First-principles data

AgScO2 in R-3m by r2SCAN (remark: without LO-TO splitting) => highest zone-center phonon 587 cm-1